DFT results

Compound  Space group  Case  Theory  Remark  Result
bare (100)-oriented silicon surface with asymmetric dimers in a primitive (2×2) pattern  -  N atom (bonded to H and 2 Si, and to Si of the surface) of intact adsorbed SiMe3(NHSiMe3), adsorption density 0.85 nm⁻²  r2SCAN+rVV10  at best metastable, as a reacted form is lower  bond distance R(N–H) 1.04 Å; N-Si bond length (min) 1.84 Å; distance from N to its farthest bonded Si neighbor 1.86 Å; length of the N-Si bond to the substrate 1.98 Å; vertical distance above the highest heavy atom of the adsorbate-free surface 1.6 Å
glassy InGaZnO4  -  O atom (bonded to 1 In, 1 Ga and 1 Zn; to 2 In, 1 Ga and 1 Zn without the defect; 3.34 Å from the defect) at interstitial H (charge -1; as a hydroxyl; nearest metals In at 2.6 Å, Zn at 2.6 Å, Ga at 2.7 Å, In at 2.7 Å and In at 2.7 Å)  r2SCAN meta-GGA  such values missed their lab check; a learned potential made the glass; metals trap two of the electrons, and in HSE06 such forms are almost never as stable as charge +1  nuclear quadrupole coupling constant C_Q of ¹⁷O 4.30 MHz; quadrupolar asymmetry parameter η_Q 0.25
NC4H8⁺ (rearranged structure) + TaCl4⁻ ion-pair channel of electron collisions with TaCl4(NC4H8) in the gas phase  -  ligand: pyrrolidino  PBE0-D3(BJ)//ωB97X-D3(BJ)  not checked against measurements; a ground state's spin is unsure  thermochemical reaction threshold ΔE(0 K) 6.76 eV
gaseous TeH(vinyl)⁻  -  doublet, anion of: hydrido(vinyl)tellurium  ωB97X-D3(BJ)  the ion is at best metastable  zero-point energy correction 1.183 eV; min. harmonic vib. freq. 150 cm-1; max. harmonic vib. freq. 3161 cm-1
B1 Pt2  P63/mmc  r2SCAN lattice parameters and atomic positions  r2SCAN + Boltzmann transport with a constant mean free path  not checked against measurements; the lattice has imaginary phonons at 295 K in one or more functionals  transverse Lorentz-force magnetoresistance Δρ/ρ (mean over three axes, B × MFP = 100 T nm) 0.89 %; transverse Lorentz-force magnetoresistance Δρ/ρ (mean over three axes, B × MFP = 1000 T nm) 27 %; longitudinal orbital MR ratio [ρ(B) − ρ(0)]/ρ(0) at Bℓ = 100 T nm, three-axis mean 0.36 %; longitudinal orbital MR ratio [ρ(B) − ρ(0)]/ρ(0) at Bℓ = 1000 T nm, three-axis mean 8.8 %
W at the Σ17 (530)[001] symmetrical tilt grain boundary in body-centred cubic Mo  -  solute at the most compressed Mo site of the GB, 1 atom per 0.87 nm²  r2SCAN meta-GGA  this method missed its lab check  ΔE_seg (bulk Mo substitutional reference, negative = exothermic segregation) 0.12 eV
MoSi2  I4/mmm  Pt migration by the vacancy mechanism, on Si's site, paired with a vacancy of Si  RPBE on r2SCAN geometries  not checked against measurements; an upper bound; activation energies built on it missed their lab check  migration barrier within the (001) plane 0.86 eV; upper bound on the migration barrier for three-dimensional diffusion 2.67 eV; highest transition-state energy among the impurity hops, referenced to the ground-state impurity–vacancy complex 0.30 eV
C  Fd-3m  La on C's site  r2SCAN with HSE06 band edges  not converged with the cell's size; less sure for a partly filled d or f shell; the host's gap may be too narrow; this method missed its lab check  (+1/0) CTL above the VBM 2.25 eV; donor ionization energy (+1/0) 3.04 eV; acceptor ionization energy (0/-1) 2.91 eV; (0/-1) CTL below the CBM 2.39 eV